Formula; System; Method; Remark; O 1s XPS binding energy shift (initial-state approximation) referenced to the mean of all O sites in the defect-free film [eV]; O 1s binding energy shift in the initial-state approximation, relative to the same atom without the defect [eV]
amorphous ternary oxide containing indium and gallium in a mole ratio of 1 to 5; "O atom (bonded to 1 In and 2 Ga; 2.63 Å from the defect) at interstitial H (charge +1; as a hydroxyl; nearest metals Ga at 2.3 Å, Ga at 2.5 Å, Ga at 2.5 Å, Ga at 2.7 Å and Ga at 3.2 Å)"; r²SCAN; "not checked against measurements; a learned potential made the glass; without the cell's charged background, about 0.2 eV higher per unit of positive charge; with the core hole its sign may differ"; -0.10; -0.07
amorphous mixed oxide of indium, gallium and zinc in the atomic proportions 1:3:6; "O atom (bonded to 1 In, 1 Ga and 2 Zn; 2.79 Å from the defect) at interstitial H (charge -1; as H on metal; nearest metals Zn at 1.7 Å, Zn at 1.9 Å, Zn at 2.0 Å, Zn at 3.1 Å and Zn at 3.4 Å)"; r²SCAN; "not checked against measurements; a learned potential made the glass; usually not the lowest form at this charge; includes a lasting rearrangement of the glass; without the cell's charged background, about 0.2 eV higher per unit of positive charge; with the core hole its sign may differ"; 0.01; -0.15
amorphous Ga-Zn oxide (Ga:Zn = 1:2); "O atom (bonded to 4 Zn; 3.63 Å from the defect) at an O vacancy (charge +2; the missing O was bonded to 1 Ga and 3 Zn; nearest metals Zn at 2.5 Å, Zn at 2.7 Å, Zn at 2.8 Å, Zn at 2.9 Å and Ga at 3.0 Å)"; r²SCAN; "not checked against measurements; a learned potential made the glass; includes a lasting rearrangement of the glass; without the cell's charged background, about 0.2 eV higher per unit of positive charge; with the core hole its sign may differ"; -0.47; -0.48
amorphous mixed oxide of indium, gallium and zinc in the atomic proportions 1:4:1; "O atom (bonded to 2 In, 1 Ga and 1 Zn; 3.37 Å from the defect) at an O vacancy holding one H (charge -1; as H on metal; the missing O was bonded to 2 Ga and 1 Zn; nearest metals Ga at 1.5 Å, Ga at 1.5 Å, Zn at 2.1 Å, Zn at 3.5 Å and Zn at 3.6 Å)"; r²SCAN; "not checked against measurements; a learned potential made the glass; metals trap two of the electrons, and in HSE06 such forms are almost never as stable as charge +1; without the cell's charged background, about 0.2 eV higher per unit of positive charge; with the core hole its sign may differ"; -0.53; -0.02
amorphous In-Ga-Zn oxide (In:Ga:Zn = 1:3:2); "O atom (bonded to 2 Ga and 2 Zn; 3.36 Å from the defect) at an O vacancy (charge +2; the missing O was bonded to 3 Ga and 1 Zn; nearest metals Ga at 2.1 Å, Ga at 2.3 Å, Ga at 2.3 Å, Zn at 2.4 Å and Ga at 3.0 Å)"; r²SCAN; "not checked against measurements; a learned potential made the glass; without the cell's charged background, about 0.2 eV higher per unit of positive charge; with the core hole its sign may differ"; 0.60; 0.60
amorphous mixed oxide of indium, gallium and zinc in the atomic proportions 3:1:1; "O atom (bonded to 2 In and 2 Ga; 1.59 Å from the defect) at an O vacancy (charge +2; the missing O was bonded to 2 In and 1 Ga; nearest metals Ga at 1.7 Å, In at 2.1 Å, In at 2.3 Å, In at 3.2 Å and Ga at 3.3 Å)"; r²SCAN; "not checked against measurements; a learned potential made the glass; without the cell's charged background, about 0.2 eV higher per unit of positive charge; with the core hole its sign may differ"; 0.99; 0.29
amorphous ternary oxide containing gallium and zinc in a mole ratio of 5 to 1; "O atom (bonded to 1 Ga and 2 Zn; to 2 Ga and 1 Zn without the defect; 3.86 Å from the defect) at an O vacancy holding one H (charge +1; as H on metal; the missing O was bonded to 2 Ga and 1 Zn; nearest metals Ga at 2.0 Å, Ga at 2.0 Å, Zn at 2.6 Å, Ga at 3.1 Å and Ga at 3.3 Å)"; r²SCAN; "not checked against measurements; a learned potential made the glass; without the cell's charged background, about 0.2 eV higher per unit of positive charge; with the core hole its sign may differ"; -0.26; -0.31
Ga2O3 (amorphous); "O atom (bonded to 3 Ga; to 4 Ga without the defect; 2.49 Å from the defect) at an O vacancy holding one H (charge -1; as H on metal; the missing O was bonded to 3 Ga; nearest metals Ga at 1.9 Å, Ga at 1.9 Å, Ga at 2.0 Å, Ga at 2.6 Å and Ga at 3.2 Å)"; r²SCAN; "not checked against measurements; a learned potential made the glass; metals trap two of the electrons; without the cell's charged background, about 0.2 eV higher per unit of positive charge; with the core hole its sign may differ"; -0.06; -0.28